Computed values

| Crystal | System | Functional | Remark | Ga 2p core-level binding energy shift relative to the Ga average in the defect-free film [eV] |
|---|---|---|---|---|
| amorphous multicomponent oxide with In, Ga and Zn cations in a mole ratio of 2:3:1 | Ga atom (neighbours O at 1.81, 1.84, 1.87 and 1.89 Å; nearest metal Ga at 2.92 Å; 2.33 Å from the defect) at an O vacancy (charge +2; the missing O was bonded to 1 In, 2 Ga and 1 Zn; nearest metals Zn at 2.2 Å, Ga at 2.3 Å, Ga at 2.3 Å, In at 2.5 Å and Ga at 3.3 Å) | r²SCAN ΔSCF | not checked against measurements; a learned potential made the glass; includes a lasting rearrangement of the glass; without the cell's charged background, about 0.2 eV higher per unit of positive charge | 0.81 |
| amorphous gallium zinc oxide with an atomic Ga:Zn ratio of 5:1 | Ga atom (with a share of the trapped electrons; neighbours O at 1.84, 1.89 and 1.92 Å; nearest metal Ga at 2.38 Å; 2.28 Å from the defect) at interstitial H (charge -1; as a hydroxyl; nearest metals Ga at 2.3 Å, Ga at 2.4 Å, Ga at 2.6 Å, Ga at 2.7 Å and Zn at 3.1 Å) | HSE06 ΔSCF on r²SCAN geometries | not checked against measurements; a learned potential made the glass; metals trap two of the electrons; without the cell's charged background, about 0.2 eV higher per unit of positive charge | -0.70 |